Simulation summary

When NbPd5Zn4 (space group #123) is calculated with r2SCAN, the R at λ = 450 nm is 52 %, the R at λ = 550 nm is 60 %, the R at λ = 633 nm is 65 % and the R at λ = 650 nm is 66 %.

We ran HSE06 on CrMnP (space group #62) and found that its computed band-gap energy is 0.00 eV.

We ran r2SCAN on HfNb2C3 (space group #71) and found that its absorption cross section per particle volume (C_abs/V) for a small sphere immersed in water, 400 to 700 nm is 16 μm²/μm³ and its absorption cross section per particle volume (C_abs/V) for a small sphere immersed in water, 700 to 1350 nm is 9.0 μm²/μm³.

We ran r2SCAN on CsPtTeO6 (space group #149) and found that its shear modulus is 22.1 GPa, its tensile modulus is 58.5 GPa, its Poisson's ratio ν is 0.32, its density ρ is 5.66 g/cc, its bulk modulus (K) is 45.9 GPa and its A_U is 2.8.

When YNb4N6 (space group #63) is calculated with r2SCAN, the imaginary dielectric function ε_2 (interband only) at 0.5 eV is 24, the imaginary dielectric function ε_2 (interband only) at 0.75 eV is 13, the imaginary dielectric function ε_2 (interband only) at 1 eV is 16, the imaginary dielectric function ε_2 (interband only) at 1.25 eV is 23, the imaginary dielectric function ε_2 (interband only) at 1.5 eV is 31 and the imaginary dielectric function ε_2 (interband only) at 2 eV is 20.

When NaSrInBr4 (space group #74) is calculated with r²SCAN+rVV10, the distance between the nearest sodium and bromine atoms is 2.89 Å, the distance between the nearest strontium and bromine atoms is 3.01 Å and the distance between the nearest indium and bromine atoms is 3.11 Å.

We ran r2SCAN on ErB2C2 (space group #127) and found that its real part of the dielectric constant at a wavelength of 633 nm is 0.66 and its optical dielectric constant (imaginary part, 633 nm) is 6.4.

When Sc3SbPO (space group P21/m) is calculated with r2SCAN, the bare plasma frequency ω_pl is 2.20 eV, the Fermi velocity v_F (rms) is 3.17 ×10⁵ m/s, the resistivity–mean free path product (ρλ) is 34.1 ×10⁻¹⁶ Ω m², the smallest principal plasma frequency is 1.62 eV, the maximum plasma frequency is 2.53 eV and the ρλ product along the best axis is 27.1 ×10⁻¹⁶ Ω m².

When CsAuUS3 (space group #63) is calculated with r²SCAN+rVV10, the size of the spin moment per uranium atom with spin-orbit interaction included is 1.82 μ_B and the total spin moment M_spin with spin–orbit coupling (SOC) is 1.91 μB per formula unit.

We ran r2SCAN on ordered Ba0.8Ca0.2ZrO3 (space group #83) and found that its m*_DOS (electrons) is 1.5 m0, its 300 K effective density of conduction-band states N_C is 4.4e+19 cm^-3, its energy distance from the lowest conduction band to the next is 0.00 eV, its hole eff. mass is 2.2 m0, its hole DOS effective mass is 6.3 m0 and its effective density of states for holes at T = 300 K is 4e+20 cm^-3.

We ran r2SCAN on Ba3PtAu (space group #65) and found that its E_form is -0.68 eV per atom.

We ran r2SCAN on YRhPdAu (space group #47) and found that its ⟨V_Bader⟩(Y) is 13.0 Å^3, its ⟨V_Bader⟩(Rh) is 18.5 Å^3, its ⟨V_Bader⟩(Pd) is 17.9 Å^3 and its ⟨V_Bader⟩(Au) is 20.3 Å^3.

We ran r²SCAN+rVV10 shifted to the HSE06 gap on CH4BaN6O4 (space group #2) and found that its lowest photon energy with direct absorption coefficient α_dir ≥ 1 μm⁻¹ is 4.29 eV, its computed onset energy in excess of the band gap E_g is 0.02 eV, its lowest photon energy with direct absorption coefficient α_dir ≥ 10 μm⁻¹ is 4.38 eV, its direct absorption coefficient at 589 nm is 0.00 per μm and its photovoltaic efficiency limit of a 0.5 μm film from direct optical transitions is 0.0 %.

When TlCd3(CO3)4 (space group #155) is calculated with HSE06, the maximum absolute local magnetic moment on Tl (atomic-sphere integration) is 0.26 μ_B.

We ran HSE06 on Ag2InF6 (space group #14) and found that its maximum absolute local magnetic moment on Ag (atomic-sphere integration) is 0.34 μ_B.

When Cs2AgNbS4 (space group Fddd) is calculated with r²SCAN+rVV10, the occupied S 3p band centre relative to the VBM is -1.90 eV.

When Mn3Ni5 (space group Cmmm) is calculated with r2SCAN, the unscreened intraband plasma energy is 3.76 eV, the smallest eigenvalue of the unscreened plasma frequency tensor is 3.46 eV, the lowest plasmon energy ħω_pl is 11.43 eV, the solar absorptance of an opaque sample is 37 %, the fraction of daylight transmitted by a 10-nm-thick film is 11 % and the hyperbolic window width is 0.00 eV.

When laurionite-type lead hydroxide iodide is calculated with r2SCAN, the electron effective mass along b is 0.38 m0, the electron effective mass along a is 0.63 m0 and the electron effective mass along the c axis is 2.8 m0.

When GdZrAu2Ga2 (space group #187) is calculated with r2SCAN, the imaginary dielectric function ε_2 (interband only) at 3 eV is 15 and the imaginary dielectric function ε_2 (interband only) at 5 eV is 9.2.

When CaBi2PdO6 (space group #146) is calculated with r2SCAN, the valence-band hole effective mass within the ab plane is 2.8 m0 and the hole mass parallel to the c-axis is 1.6 m0.

When YPdIn2 (space group #63) is calculated with r2SCAN, the distance between the nearest palladium and indium atoms is 2.75 Å and the distance between the nearest yttrium and palladium atoms is 2.99 Å.

We ran r²SCAN + SOC on calcium manganese diphosphate (CaMnP2O7) (space group #2) and found that its magnetic anisotropy energy density is 0.055 MJ/m³ and its anisotropy energy E_ani is 0.045 meV per magnetic atom.

We ran r²SCAN+rVV10 on C10H28Cl4P4Si (space group #2) and found that its electron m* at 3° relative to [1−11] is 0.98 m0, its electron m* at 12° relative to [111] is 1.4 m0 and its electron m* at 17° relative to [10−1] is 6.8 m0.

When PdPt2Ag4 (space group #166) is calculated with r2SCAN, the imaginary dielectric function ε_2 (interband only) at 3 eV is 8.9 and the imaginary dielectric function ε_2 (interband only) at 5 eV is 4.8.